Relaxed structures from a DFT study of these cases:
- C on O's site with added F near the interface of amorphous SiO2 on amorphous InGaZnO4
- C on O's site near the interface of amorphous SiO2 on amorphous InGaZnO4

They can include metastable forms and reference structures, such as a clean host or a free molecule. Learned potentials proposed many of the starting structures, and made any amorphous part.

A periodic cell (CGa20In20O149Si35Zn20, charge +3, net moment 1 μB), relaxed in HSE06:
245
Lattice="11 0 0 0 11 0 0 0 26.3236" pbc="T T T"
Si 9.321 10.057 0.109
O 4.75 10.283 0.059
O 7.631 9.939 0.229
O 6.737 1.881 0.389
Zn 8.886 2.123 0.45
O 9.787 0.515 0.457
O 1.57 7.476 0.501
O 4.67 3.723 0.552
Zn 0.431 5.811 0.56
Ga 6.279 0.144 0.705
O 2.176 2.482 0.723
O 2.122 10.403 0.808
In 5.386 5.772 0.866
O 9.517 6.037 0.976
O 6.588 7.461 1.123
O 10.01 9.018 1.182
In 8.562 7.6 1.789
Zn 3.036 3.843 1.948
Ga 0.95 8.722 1.859
O 9.134 3.195 2.067
In 1.91 0.979 2.167
O 1.084 4.716 2.174
O 6.039 10.816 2.489
O 4.338 5.399 2.674
Zn 4.604 9.398 2.663
Ga 10.735 3.58 2.813
O 2.754 8.458 2.828
O 0.071 7.458 3.074
O 0.757 10.245 3.116
Zn 7.883 2.402 3.212
O 6.05 2.839 3.246
O 0.511 2.012 3.358
O 3.496 10.948 3.364
O 3.175 2.553 3.478
O 8.17 8.522 3.625
Zn 3.697 6.993 3.736
Ga 5.558 4.511 3.797
Zn 0.88 5.869 3.834
Zn 7.43 10.289 3.795
O 7.02 5.619 3.922
In 5.024 1.218 4.01
Ga 2.247 9.814 4.137
O 8.553 0.861 4.176
O 5.157 8.254 4.258
O 10.384 4.455 4.486
In 10.625 0.59 4.586
In 9.979 8.095 4.691
Zn 6.864 7.416 4.796
O 2.437 6.129 4.977
Ga 2.531 2.15 5.163
In 8.442 4.901 5.269
O 6.234 10.947 5.278
O 1.68 0.54 5.459
O 4.79 4.588 5.486
O 10.445 9.808 5.62
O 7.285 3.221 5.742
O 2.655 9.016 5.703
O 8.654 6.909 5.833
O 4.214 1.816 5.936
Zn 5.079 9.375 5.931
O 0.221 7.042 6.113
In 7.822 1.214 6.285
O 1.832 3.509 6.315
Zn 10.798 3.511 6.278
Ga 3.147 4.932 6.273
O 10.004 1.712 6.383
Ga 1.946 7.513 6.504
Ga 5.681 3.559 6.781
O 6.224 7.995 6.915
O 9.41 4.692 7.246
In 2.062 10.45 7.284
O 3.216 6.42 7.432
Ga 10.006 6.505 7.394
Zn 9.991 10.155 7.392
O 8.127 10.43 7.51
O 4.293 10.134 7.586
Ga 4.52 0.963 7.669
O 6.129 1.883 7.655
O 3.938 3.876 7.872
O 6.437 4.937 7.924
Zn 5.218 6.658 7.926
Ga 7.466 8.79 7.995
O 1.648 8.567 8.144
O 2.748 1.235 8.289
Ga 2.323 3.013 8.372
O 0.316 10.949 8.443
Zn 10.3 1.656 8.453
O 8.88 7.597 8.504
O 8.45 2.283 8.629
Ga 7.979 4.09 8.627
O 0.436 6.119 8.693
O 0.515 3.202 8.816
In 2.311 7.022 9.425
Ga 6.781 1.592 9.471
O 4.524 7.595 9.577
O 5.06 0.71 9.65
Zn 4.755 4.075 9.739
Ga 10.84 4.702 9.668
O 6.974 9.056 9.779
In 4.821 9.625 9.806
O 8.999 5.06 9.884
Zn 0.837 9.71 10.014
O 3.046 3.087 10.22
O 6.562 3.377 10.152
Ga 8.476 6.839 10.161
O 3.538 5.587 10.592
O 2.779 10.118 10.564
In 3.037 1.131 10.766
O 10.336 10.663 10.894
O 7.514 0.814 10.98
O 1.385 8.063 11.068
In 8.405 9.927 11.109
O 0.544 5.09 11.334
C 6.754 6.105 11.367
Ga 4.717 6.799 11.436
O 9.192 7.755 11.533
O 9.701 2.669 11.579
Zn 2.354 4.307 11.551
Ga 10.634 1.1 12.039
In 7.677 2.636 11.996
O 4.743 8.598 12.062
O 1.387 1.725 12.152
O 7.141 5.335 12.157
In 0.189 7.063 12.425
O 3.96 0.538 12.502
Zn 10.602 4.009 12.679
In 2.751 9.244 12.687
O 5.771 2.672 12.85
O 7.559 9.622 12.989
O 4.401 5.768 13.143
Si 4.958 1.347 13.448
O 9.898 0.139 13.503
O 2.27 4.359 13.508
O 2.107 7.096 13.489
O 10.085 5.66 13.619
Zn 8.512 8.007 13.588
Ga 5.751 9.264 13.605
O 10.391 8.489 13.783
O 1.349 10.279 13.772
Si 2.949 5.807 13.926
O 5.956 0.224 14.017
Zn 7.913 0.268 14.143
O 8.229 2.218 14.086
In 1.885 2.186 14.181
O 10.839 2.793 14.171
Si 10.838 9.983 14.221
O 6.593 7.685 14.274
In 5.121 4.053 14.413
O 4.045 2.24 14.493
O 4.069 9.289 14.528
Si 9.476 2.663 15.049
O 6.535 5.137 15.208
Si 9.732 5.578 15.214
O 8.593 6.728 15.442
O 3.445 5.63 15.482
Si 6.934 6.644 15.486
O 9.133 4.139 15.601
O 10.407 10.132 15.786
O 1.757 1.973 16.15
O 0.044 5.82 16.105
Si 4 9.655 16.127
O 9.695 1.637 16.266
O 7.895 10.852 16.41
O 5.398 10.386 16.456
O 2.75 10.567 16.526
Si 9.509 0.097 16.714
O 4.422 3.758 16.859
O 6.439 7.221 16.89
Si 3.516 5.114 17.043
O 4.034 8.323 17.023
Si 2.35 0.983 17.241
O 6.188 1.774 17.247
Si 6.508 0.179 17.271
O 2.022 4.88 17.569
Si 0.536 5.553 17.622
Si 5.146 7.466 17.828
Si 4.906 2.557 17.887
O 3.684 1.532 18.002
O 4.362 6.059 18.029
O 9.83 10.815 18.247
O 0.626 7.017 18.288
O 1.264 0.751 18.403
O 10.525 4.6 18.442
O 6.573 10.65 18.788
Si 10.852 0.703 19.16
O 5.749 8.157 19.162
O 10.078 2.114 19.269
O 5.334 3.211 19.29
O 2.64 8.151 19.592
Si 10.322 3.63 19.729
Si 1.208 7.411 19.732
Si 5.908 9.632 19.868
O 4.383 10.004 20.275
O 3.134 3.981 20.433
O 0.211 8.416 20.501
O 0.098 0.044 20.597
O 0.658 3.574 20.61
Si 4.723 3.887 20.627
O 1.43 6.058 20.568
O 9.109 4.16 20.677
O 5.237 5.411 20.824
Si 3.359 8.894 20.845
Si 1.794 4.582 21.078
O 6.743 9.704 21.234
Si 0.61 9.73 21.374
O 4.085 7.729 21.727
O 2.207 9.679 21.659
O 5.065 3.009 21.93
Si 5 6.436 22.053
Si 8.851 3.972 22.264
O 6.472 6.942 22.435
O 7.607 2.997 22.526
O 1.91 4.677 22.678
Si 6.801 10.344 22.742
O 6.125 0.812 22.801
O 8.906 8.004 22.844
O 10.899 9.708 22.802
Si 6.163 2.406 22.944
O 10.217 3.458 22.955
O 8.531 5.388 23.042
O 8.387 10.572 23.04
Si 7.849 6.864 23.223
O 4.34 5.572 23.284
Si 9.455 9.429 23.413
O 6.136 9.389 23.84
Si 2.909 5.049 23.872
O 5.796 2.847 24.473
Si 10.595 3.457 24.529
O 2.344 6.333 24.699
O 0.744 2.361 24.823
O 2.977 3.696 24.786
O 7.574 6.913 24.833
O 9.655 9.387 25.008
O 2.987 0.909 25.126
O 2.839 9.074 25.056
O 9.14 3.177 25.235
O 10.898 4.932 25.169
Si 2.255 2.362 25.417
In 8.709 5.254 25.599
In 6.174 8.433 25.598
Si 2.752 7.559 25.67
Si 3.155 10.458 25.876
Si 5.964 3.19 26.042
O 4.304 7.251 26.139
O 6.88 4.534 26.277

A periodic cell (CGa20In20O149Si35Zn20, charge +2), relaxed in HSE06:
245
Lattice="11 0 0 0 11 0 0 0 26.3236" pbc="T T T"
O 4.761 10.299 0.027
Si 9.312 10.062 0.113
O 7.623 9.948 0.222
O 9.772 0.526 0.444
O 6.725 1.889 0.395
Zn 8.863 2.133 0.499
O 1.556 7.489 0.51
O 4.658 3.739 0.554
Zn 0.425 5.813 0.566
Ga 6.275 0.152 0.712
O 2.176 2.491 0.72
O 2.148 10.429 0.81
In 5.379 5.785 0.877
O 9.513 6.041 0.979
O 6.597 7.462 1.124
O 9.997 9.026 1.189
In 8.568 7.597 1.818
Ga 0.938 8.713 1.891
Zn 3.025 3.852 1.954
O 9.101 3.196 2.113
In 1.922 0.989 2.176
O 1.069 4.718 2.172
O 6.034 10.802 2.488
O 4.325 5.407 2.676
Zn 4.596 9.389 2.693
Ga 10.719 3.583 2.823
O 2.732 8.457 2.844
O 0.037 7.455 3.089
O 0.76 10.254 3.105
O 6.026 2.841 3.216
O 0.499 2.011 3.345
Zn 7.873 2.431 3.319
O 3.502 10.939 3.377
O 3.159 2.539 3.463
O 8.165 8.518 3.644
Ga 5.556 4.513 3.788
Zn 0.854 5.863 3.846
Zn 3.674 6.994 3.758
Zn 7.426 10.284 3.804
O 7.017 5.62 3.928
In 5.03 1.215 4.01
O 8.558 0.841 4.192
Ga 2.233 9.829 4.16
O 5.145 8.242 4.266
O 10.377 4.465 4.488
In 10.63 0.589 4.583
In 9.963 8.082 4.732
Zn 6.853 7.412 4.831
O 2.412 6.12 4.978
Ga 2.54 2.151 5.165
In 8.433 4.911 5.299
O 6.231 10.942 5.276
O 1.702 0.53 5.446
O 4.779 4.578 5.468
O 10.514 9.796 5.612
O 7.293 3.183 5.669
O 2.633 8.995 5.71
O 4.23 1.834 5.927
O 8.628 6.917 5.86
Zn 5.09 9.374 5.941
O 0.191 7.03 6.158
In 7.848 1.195 6.315
O 1.835 3.506 6.298
Zn 10.808 3.514 6.283
Ga 3.143 4.927 6.272
O 10.033 1.706 6.368
Ga 1.922 7.501 6.528
Ga 5.682 3.531 6.745
O 6.224 7.984 6.904
O 9.415 4.676 7.236
In 2.074 10.437 7.291
O 3.214 6.412 7.422
Zn 10.02 10.135 7.38
Ga 9.999 6.487 7.471
O 8.158 10.351 7.452
O 6.14 1.862 7.627
O 4.284 10.137 7.571
Ga 4.524 0.96 7.67
O 6.47 4.921 7.834
O 3.945 3.871 7.865
Zn 5.224 6.642 7.912
Ga 7.484 8.731 8.014
O 1.644 8.556 8.164
O 2.756 1.236 8.27
Zn 10.323 1.646 8.449
Ga 2.342 3.009 8.39
O 0.328 10.94 8.436
O 8.455 2.233 8.559
Ga 7.98 4.059 8.613
O 8.822 7.498 8.583
O 0.465 6.085 8.704
O 0.536 3.186 8.808
In 2.34 7.012 9.442
Ga 6.788 1.563 9.46
O 4.533 7.6 9.538
O 5.069 0.715 9.64
Zn 4.764 4.087 9.729
Ga 10.861 4.671 9.691
O 6.95 9.139 9.752
In 4.816 9.624 9.822
O 9.035 4.956 9.885
Zn 0.858 9.697 10.015
O 6.583 3.373 10.051
O 3.062 3.084 10.232
Ga 8.341 6.695 10.268
O 2.784 10.128 10.548
O 3.575 5.589 10.579
In 3.048 1.131 10.799
O 10.369 10.652 10.899
O 7.593 0.86 10.962
O 1.41 8.058 11.081
In 8.426 9.924 11.06
O 0.576 5.103 11.339
C 6.727 6.027 11.355
Ga 4.844 6.78 11.406
O 9.207 7.726 11.516
O 9.809 2.675 11.553
Zn 2.394 4.35 11.553
In 7.775 2.761 11.892
O 4.731 8.602 12.048
Ga 10.68 1.087 12.05
O 1.43 1.709 12.188
O 7.01 5.129 12.15
In 0.161 7.068 12.409
O 4.006 0.527 12.502
O 5.849 2.622 12.713
Zn 10.681 4.01 12.705
In 2.738 9.164 12.691
O 7.537 9.637 12.924
O 4.347 5.773 13.159
Si 5.007 1.367 13.415
O 9.907 0.134 13.499
O 2.213 4.378 13.511
O 2.073 7.093 13.51
Zn 8.485 7.998 13.5
O 10.086 5.65 13.626
Ga 5.748 9.278 13.581
O 10.351 8.476 13.791
O 1.339 10.219 13.754
O 5.976 0.244 14.04
Zn 7.924 0.315 14.012
O 8.26 2.261 14.017
Si 2.912 5.806 13.974
In 5.322 4.141 14.098
In 1.956 2.262 14.193
O 10.872 2.785 14.189
Si 10.828 9.96 14.22
O 6.615 7.696 14.258
O 4.131 2.364 14.395
O 4.083 9.28 14.53
Si 9.485 2.666 15.027
Si 9.727 5.576 15.217
O 6.46 5.176 15.301
O 3.361 5.673 15.527
Si 6.937 6.676 15.499
O 8.59 6.715 15.466
O 9.129 4.133 15.597
O 10.403 10.129 15.784
O 0.041 5.807 16.114
Si 3.998 9.661 16.123
O 9.673 1.63 16.243
O 1.827 2.004 16.154
O 7.884 10.842 16.435
O 5.38 10.408 16.466
O 2.737 10.569 16.506
Si 9.492 0.092 16.701
O 4.367 3.744 16.925
O 6.446 7.301 16.887
O 4.019 8.344 17.041
Si 3.51 5.113 17.054
Si 2.373 0.984 17.24
Si 6.501 0.189 17.276
O 6.193 1.785 17.267
O 2.017 4.906 17.628
Si 0.53 5.56 17.634
Si 5.141 7.482 17.825
Si 4.898 2.554 17.903
O 3.707 1.484 18.031
O 4.381 6.068 18.022
O 9.834 10.823 18.237
O 0.589 7.031 18.296
O 1.264 0.771 18.386
O 10.512 4.612 18.458
O 6.555 10.655 18.798
Si 10.855 0.709 19.144
O 5.729 8.161 19.177
O 10.08 2.119 19.273
O 5.332 3.18 19.327
O 2.618 8.163 19.594
Si 10.313 3.635 19.736
Si 1.188 7.419 19.732
Si 5.892 9.638 19.871
O 4.369 10.008 20.293
O 3.122 3.981 20.448
O 0.193 8.419 20.514
O 0.107 0.049 20.583
O 0.642 3.586 20.632
Si 4.711 3.877 20.639
O 1.421 6.068 20.569
O 9.095 4.152 20.688
O 5.228 5.4 20.837
Si 3.345 8.894 20.849
Si 1.784 4.594 21.083
O 6.731 9.713 21.238
Si 0.6 9.738 21.374
O 4.071 7.723 21.725
O 2.194 9.673 21.672
O 5.038 3.01 21.958
Si 4.992 6.436 22.055
Si 8.835 3.969 22.273
O 6.466 6.944 22.429
O 7.587 2.999 22.537
O 1.9 4.703 22.684
Si 6.786 10.344 22.748
O 6.109 0.812 22.821
O 8.899 8.007 22.849
O 10.881 9.73 22.799
Si 6.144 2.408 22.96
O 10.193 3.45 22.975
O 8.52 5.391 23.045
O 8.37 10.574 23.052
Si 7.839 6.867 23.224
O 4.335 5.585 23.296
Si 9.444 9.434 23.419
O 6.125 9.375 23.836
Si 2.901 5.064 23.879
O 5.784 2.854 24.487
Si 10.582 3.457 24.547
O 2.34 6.345 24.713
O 0.738 2.368 24.826
O 2.967 3.707 24.784
O 7.563 6.916 24.833
O 9.651 9.387 25.012
O 2.986 0.923 25.111
O 2.831 9.086 25.06
O 10.889 4.939 25.169
O 9.136 3.18 25.272
Si 2.251 2.372 25.417
In 8.699 5.262 25.607
In 6.171 8.446 25.61
Si 2.743 7.575 25.684
Si 3.162 10.475 25.869
Si 5.954 3.199 26.055
O 4.295 7.269 26.158
O 6.871 4.543 26.285

A periodic cell (CGa20In20O149Si35Zn20, charge +2), relaxed in HSE06:
245
Lattice="11 0 0 0 11 0 0 0 26.3236" pbc="T T T"
Si 9.313 10.066 0.108
O 4.736 10.297 0.079
O 7.621 9.946 0.217
O 9.766 0.535 0.416
O 6.728 1.89 0.387
Zn 8.872 2.148 0.517
O 1.58 7.48 0.505
O 4.656 3.737 0.559
Zn 0.428 5.82 0.593
Ga 6.28 0.156 0.709
O 2.172 2.474 0.735
O 2.102 10.397 0.819
In 5.386 5.787 0.863
O 9.512 6.058 0.981
O 6.582 7.483 1.13
O 10.008 9.046 1.192
In 8.561 7.624 1.792
Ga 1.002 8.741 1.862
Zn 3.048 3.85 1.952
O 9.148 3.204 2.129
In 1.932 0.983 2.194
O 1.114 4.721 2.178
O 6.08 10.821 2.491
O 4.377 5.412 2.673
Zn 4.658 9.404 2.673
Ga 10.776 3.576 2.835
O 2.815 8.471 2.824
O 0.135 7.458 3.05
O 6.079 2.847 3.201
O 0.793 10.228 3.153
Zn 7.926 2.427 3.338
O 3.538 10.962 3.347
O 0.528 1.996 3.371
O 3.197 2.558 3.468
O 8.225 8.55 3.625
Zn 3.767 7.011 3.734
Ga 5.618 4.521 3.771
Zn 7.469 10.307 3.807
O 7.07 5.644 3.91
Zn 0.931 5.879 3.871
In 5.067 1.233 4.005
Ga 2.308 9.825 4.147
O 8.621 0.841 4.206
O 5.22 8.266 4.264
O 10.456 4.483 4.483
In 10.686 0.588 4.67
In 10.066 8.153 4.65
Zn 6.929 7.441 4.813
O 2.532 6.143 4.973
Ga 2.584 2.171 5.169
In 8.504 4.913 5.242
O 6.27 10.96 5.272
O 1.751 0.548 5.46
O 4.857 4.583 5.459
O 7.359 3.2 5.633
O 2.75 9.034 5.708
O 10.55 9.79 5.699
O 8.739 6.935 5.774
O 4.268 1.835 5.92
Zn 5.127 9.405 5.937
O 0.329 7.009 6.051
In 7.913 1.224 6.305
O 1.908 3.548 6.295
Zn 10.876 3.571 6.311
Ga 3.237 4.947 6.274
O 10.079 1.793 6.361
Ga 2.033 7.523 6.491
Ga 5.784 3.583 6.742
O 6.326 8.047 6.909
O 9.47 4.757 7.199
Ga 10.037 6.559 7.279
In 2.104 10.47 7.301
O 3.269 6.424 7.453
Zn 10.08 9.812 7.542
O 8.254 10.516 7.497
O 6.198 1.92 7.617
O 4.347 10.18 7.593
Ga 4.571 1.016 7.671
O 6.543 5.011 7.779
O 4.016 3.894 7.864
Zn 5.344 6.687 7.936
Ga 7.523 8.906 7.995
O 1.704 8.555 8.12
O 2.787 1.275 8.254
O 9.198 7.963 8.32
Zn 10.316 1.614 8.379
Ga 2.387 3.047 8.365
O 0.345 10.927 8.436
O 8.511 2.39 8.613
O 0.56 3.248 8.713
Ga 8.021 4.222 8.666
O 0.284 6.284 8.85
Ga 6.831 1.699 9.453
In 2.456 7.101 9.451
O 5.103 0.814 9.645
O 4.648 7.632 9.559
Zn 4.784 4.146 9.736
Ga 10.848 4.641 9.675
O 6.971 9.289 9.711
O 9.072 5.218 9.839
In 4.841 9.691 9.782
O 6.611 3.513 10.045
Ga 9.695 7.134 10.057
Zn 0.884 9.782 10.066
O 3.077 3.134 10.217
O 2.824 10.191 10.467
O 3.643 5.641 10.598
In 3.079 1.182 10.787
O 10.322 10.707 10.874
O 7.578 1.014 10.995
O 1.537 8.123 11.1
In 8.338 10.106 11.056
O 0.64 5.071 11.293
O 9.787 2.784 11.522
Ga 4.925 6.792 11.451
Zn 2.457 4.388 11.569
In 7.74 2.927 11.922
C 6.802 6.119 11.933
O 7.74 6.941 11.878
Ga 10.641 1.181 12.006
O 4.736 8.611 12.076
O 1.413 1.731 12.156
In 0.239 7.048 12.381
O 3.907 0.505 12.549
O 6.963 4.973 12.489
O 5.775 2.568 12.663
Zn 10.73 4.045 12.707
In 2.755 9.206 12.706
O 7.522 9.617 12.904
O 4.296 5.767 13.199
O 9.843 0.198 13.423
Si 4.948 1.355 13.42
O 2.168 4.379 13.523
O 2.033 7.09 13.546
O 10.188 8.519 13.498
O 10.148 5.668 13.641
Zn 8.348 7.931 13.592
Ga 5.708 9.293 13.615
O 1.241 10.172 13.694
Zn 7.872 0.353 13.947
O 5.938 0.227 14.016
O 8.208 2.294 14
In 5.373 4.146 14.035
Si 2.871 5.8 14.017
Si 10.709 9.953 14.084
In 1.944 2.263 14.181
O 10.847 2.766 14.156
O 4.114 2.371 14.409
O 6.501 7.785 14.452
O 4.016 9.305 14.544
Si 9.461 2.655 14.995
Si 9.711 5.569 15.207
O 6.326 5.201 15.397
O 8.53 6.689 15.4
O 9.118 4.122 15.578
O 3.271 5.699 15.577
Si 6.871 6.674 15.594
O 10.234 10.034 15.646
O 1.792 1.942 16.131
Si 3.961 9.65 16.146
O 9.649 1.579 16.174
O 10.981 5.829 16.151
O 7.82 10.836 16.446
O 5.314 10.459 16.456
Si 9.437 0.043 16.634
O 2.677 10.508 16.569
O 4.301 3.741 16.953
O 6.5 7.235 17.047
O 4.07 8.323 17.04
Si 3.456 5.113 17.084
Si 2.346 0.96 17.248
Si 6.449 0.199 17.286
O 6.168 1.8 17.285
O 1.963 4.893 17.662
Si 0.48 5.551 17.662
Si 4.86 2.556 17.91
Si 5.134 7.453 17.89
O 3.687 1.464 18.021
O 4.327 6.062 18.062
O 9.86 10.781 18.149
O 0.538 7.015 18.334
O 1.249 0.796 18.412
O 10.459 4.587 18.464
O 6.492 10.64 18.8
Si 10.817 0.684 19.109
O 10.023 2.085 19.252
O 5.301 3.174 19.336
O 5.672 8.149 19.252
O 2.575 8.148 19.62
Si 10.273 3.596 19.733
Si 1.151 7.391 19.767
Si 5.841 9.645 19.898
O 4.319 10.016 20.321
O 0.034 0.004 20.545
O 3.091 3.952 20.46
O 0.609 3.546 20.62
Si 4.682 3.877 20.644
O 1.39 6.034 20.591
O 0.152 8.377 20.558
O 9.066 4.118 20.695
O 5.181 5.409 20.83
Si 3.3 8.892 20.87
Si 1.747 4.553 21.091
O 6.694 9.736 21.256
Si 0.549 9.726 21.373
O 2.142 9.678 21.678
O 4.028 7.727 21.754
O 5.029 3.025 21.966
Si 4.954 6.435 22.058
Si 8.819 3.959 22.283
O 6.429 6.937 22.439
O 7.577 2.986 22.561
O 1.867 4.654 22.694
O 6.069 0.821 22.845
O 8.858 8.013 22.845
O 10.834 9.752 22.8
Si 6.744 10.354 22.768
Si 6.124 2.416 22.973
O 10.183 3.455 22.986
O 8.501 5.39 23.036
O 8.325 10.576 23.087
Si 7.811 6.861 23.221
O 4.304 5.563 23.288
Si 9.406 9.435 23.426
O 6.07 9.385 23.848
Si 2.875 5.041 23.877
O 5.764 2.871 24.495
Si 10.574 3.459 24.558
O 2.321 6.337 24.695
O 0.723 2.361 24.841
O 2.951 3.695 24.8
O 7.546 6.909 24.834
O 9.636 9.366 25.015
O 2.965 0.905 25.134
O 2.834 9.078 25.062
O 10.888 4.937 25.186
O 9.126 3.187 25.279
Si 2.235 2.359 25.431
In 8.702 5.268 25.612
In 6.162 8.444 25.607
Si 2.748 7.559 25.665
Si 3.144 10.458 25.889
Si 5.952 3.201 26.062
O 4.303 7.247 26.12
O 6.874 4.543 26.296

A periodic cell (CGa20In20O149Si35Zn20, charge +1, net moment 1 μB), relaxed in HSE06:
245
Lattice="11 0 0 0 11 0 0 0 26.3236" pbc="T T T"
O 4.761 10.306 0.019
Si 9.3 10.064 0.117
O 7.612 9.948 0.217
O 9.748 0.534 0.434
O 6.71 1.89 0.391
O 1.546 7.495 0.519
Zn 8.836 2.141 0.559
O 4.645 3.747 0.55
Zn 0.421 5.811 0.577
Ga 6.27 0.155 0.719
O 2.176 2.496 0.724
O 2.155 10.445 0.813
In 5.372 5.787 0.885
O 9.509 6.039 0.987
O 6.606 7.454 1.127
O 9.986 9.032 1.196
In 8.575 7.592 1.845
Ga 0.933 8.709 1.917
Zn 3.011 3.858 1.969
In 1.931 0.996 2.191
O 9.063 3.193 2.168
O 1.053 4.717 2.178
O 6.038 10.789 2.488
O 4.313 5.409 2.673
Zn 4.596 9.383 2.709
Ga 10.697 3.586 2.839
O 2.716 8.458 2.853
O 0.013 7.455 3.098
O 0.768 10.262 3.103
O 6.006 2.838 3.187
O 0.482 2.009 3.329
Zn 7.863 2.464 3.449
O 3.512 10.933 3.38
O 3.148 2.531 3.463
O 8.163 8.513 3.66
Ga 5.55 4.508 3.779
Zn 3.659 6.994 3.769
Zn 7.425 10.279 3.819
O 7.012 5.613 3.937
Zn 0.834 5.861 3.863
In 5.041 1.208 4.012
O 8.569 0.814 4.218
Ga 2.231 9.841 4.179
O 5.139 8.229 4.258
O 10.366 4.481 4.493
In 10.645 0.588 4.587
In 9.956 8.079 4.763
Zn 6.843 7.403 4.851
O 2.399 6.121 4.979
Ga 2.566 2.162 5.186
In 8.411 4.916 5.342
O 6.22 10.926 5.274
O 1.739 0.531 5.442
O 4.768 4.565 5.451
O 7.312 3.131 5.59
O 10.593 9.784 5.606
O 2.645 8.986 5.713
O 4.267 1.865 5.934
O 8.616 6.924 5.876
Zn 5.083 9.362 5.944
O 0.181 7.021 6.186
In 7.886 1.172 6.345
O 1.85 3.518 6.286
Zn 10.834 3.525 6.274
Ga 3.148 4.934 6.279
O 10.078 1.711 6.354
Ga 1.916 7.501 6.538
Ga 5.669 3.484 6.71
O 6.215 7.965 6.888
O 9.438 4.658 7.232
In 2.103 10.439 7.302
O 3.216 6.417 7.418
Zn 10.069 10.114 7.376
O 8.207 10.277 7.377
Ga 10.004 6.469 7.52
O 6.171 1.832 7.61
O 4.287 10.138 7.566
Ga 4.552 0.951 7.694
O 6.53 4.894 7.703
O 3.975 3.895 7.88
Zn 5.249 6.608 7.92
Ga 7.497 8.687 7.996
O 1.642 8.554 8.167
O 2.786 1.254 8.261
Zn 10.37 1.655 8.44
Ga 2.397 3.025 8.448
O 0.358 10.947 8.425
O 8.484 2.191 8.502
Ga 7.98 4.03 8.589
O 8.773 7.426 8.61
O 0.465 6.072 8.727
O 0.584 3.186 8.829
Ga 6.818 1.531 9.468
In 2.345 7.018 9.455
O 4.561 7.593 9.521
O 5.101 0.7 9.646
Ga 10.868 4.651 9.723
O 6.962 9.199 9.701
Zn 4.823 4.168 9.769
In 4.829 9.608 9.849
O 9.039 4.898 9.883
O 6.613 3.351 9.95
Zn 0.886 9.71 10.026
O 3.131 3.088 10.267
Ga 8.266 6.613 10.324
O 2.803 10.143 10.522
O 3.539 5.618 10.575
In 3.087 1.133 10.84
O 10.399 10.665 10.881
O 7.684 0.903 10.963
In 8.457 9.924 11.004
O 1.419 8.075 11.09
C 6.676 5.927 11.306
O 0.589 5.118 11.351
Ga 4.901 6.758 11.389
O 9.878 2.707 11.526
O 9.215 7.706 11.474
Zn 2.411 4.367 11.563
In 7.827 2.914 11.801
Ga 10.706 1.107 12.035
O 4.729 8.6 12.036
O 1.463 1.712 12.2
O 7.017 4.977 12.214
In 0.153 7.074 12.405
O 4.012 0.484 12.54
O 5.881 2.535 12.596
Zn 10.733 4.016 12.737
In 2.74 9.131 12.707
O 7.51 9.645 12.837
O 4.323 5.79 13.148
Si 5.024 1.372 13.406
Zn 8.435 7.976 13.401
O 9.904 0.145 13.462
O 2.182 4.397 13.518
O 2.063 7.094 13.519
O 10.089 5.651 13.634
Ga 5.748 9.296 13.566
O 1.313 10.181 13.736
Zn 7.914 0.385 13.788
In 5.55 4.223 13.82
O 10.293 8.476 13.761
O 8.275 2.311 13.946
Si 2.911 5.807 13.991
O 5.995 0.25 14.056
In 2.016 2.306 14.197
O 10.895 2.768 14.201
Si 10.795 9.95 14.193
O 4.184 2.441 14.324
O 6.632 7.734 14.27
O 4.088 9.277 14.536
Si 9.483 2.66 14.998
Si 9.713 5.57 15.22
O 6.365 5.217 15.318
Si 6.923 6.691 15.504
O 8.572 6.691 15.487
O 9.124 4.12 15.589
O 3.309 5.714 15.552
O 10.369 10.122 15.756
O 0.024 5.798 16.125
Si 3.99 9.666 16.125
O 9.626 1.613 16.21
O 1.858 2.018 16.153
O 5.353 10.433 16.486
O 2.719 10.566 16.502
O 7.862 10.806 16.506
Si 9.462 0.077 16.684
O 6.442 7.328 16.896
O 4.33 3.742 16.962
Si 3.5 5.121 17.053
O 4.007 8.356 17.054
Si 2.385 0.988 17.237
Si 6.485 0.197 17.296
O 6.197 1.798 17.284
Si 0.52 5.56 17.639
O 2.01 4.922 17.655
Si 5.132 7.49 17.826
Si 4.892 2.558 17.907
O 3.722 1.462 18.039
O 4.377 6.075 18.026
O 9.863 10.82 18.213
O 0.558 7.033 18.305
O 1.277 0.798 18.39
O 10.506 4.611 18.475
O 6.508 10.677 18.829
Si 10.862 0.71 19.127
O 5.706 8.166 19.19
O 10.075 2.114 19.276
O 5.324 3.17 19.343
O 2.591 8.16 19.608
Si 10.307 3.627 19.744
Si 1.159 7.417 19.738
Si 5.863 9.642 19.884
O 4.342 10.003 20.323
O 3.108 3.99 20.46
O 0.166 8.415 20.525
O 0.111 0.046 20.569
Si 4.698 3.873 20.644
O 1.39 6.067 20.579
O 0.629 3.58 20.652
O 9.085 4.137 20.699
O 5.223 5.393 20.849
Si 3.321 8.882 20.864
Si 1.768 4.597 21.092
O 6.707 9.708 21.252
Si 0.58 9.738 21.374
O 4.049 7.709 21.736
O 2.169 9.655 21.693
O 5.016 3.007 21.968
Si 4.982 6.43 22.063
Si 8.821 3.96 22.282
O 6.455 6.943 22.435
O 7.568 2.995 22.545
O 1.887 4.715 22.692
O 6.087 0.809 22.832
O 10.853 9.748 22.796
Si 6.761 10.339 22.758
O 8.887 8.007 22.853
Si 6.123 2.405 22.967
O 10.168 3.436 22.999
O 8.509 5.388 23.044
O 8.344 10.571 23.067
Si 7.829 6.864 23.228
O 4.329 5.582 23.308
Si 9.425 9.436 23.425
O 6.102 9.367 23.844
Si 2.891 5.069 23.887
O 5.766 2.857 24.491
Si 10.567 3.451 24.57
O 2.336 6.351 24.724
O 0.73 2.366 24.837
O 2.954 3.709 24.786
O 7.557 6.913 24.836
O 9.643 9.384 25.016
O 2.982 0.929 25.107
O 2.824 9.091 25.067
O 10.881 4.939 25.174
O 9.133 3.178 25.314
Si 2.245 2.373 25.424
In 8.69 5.263 25.621
In 6.17 8.448 25.624
Si 2.736 7.583 25.697
Si 3.162 10.483 25.872
Si 5.941 3.202 26.059
O 4.287 7.277 26.172
O 6.86 4.544 26.285
